When the gas-phase ligand exchange MoI4 + AlCl3 → MoClI3 + AlCl2I is calculated with r²SCAN-D4//ωB97X-D3(BJ) (remark: not checked against measurements), the enthalpy of reaction at 298 K is 19.6 kJ/mol.

When (cyclopentadienyl)tris(dimethylamido)hafnium adsorbed on Cu(111) (clean surface) (0.88 nm² cell) is calculated with transition-state theory on r²SCAN+rVV10 (remark: crowded by its periodic images), the Arrhenius E_des for intact molecular desorption at 250 °C is 1.30 eV, the log10 of the desorption prefactor of the molecularly adsorbed species in s⁻¹ at 250 °C is 21.4, the common logarithm of k_des in s⁻¹ for the molecularly adsorbed species leaving intact at 150 °C is 5.9, the common logarithm of k_des in s⁻¹ for the molecularly adsorbed species leaving intact at 250 °C is 8.9, the common logarithm of k_des in s⁻¹ for the molecularly adsorbed species leaving intact at 350 °C is 10.8 and the common logarithm of k_des in s⁻¹ for the molecularly adsorbed species leaving intact at 450 °C is 12.3.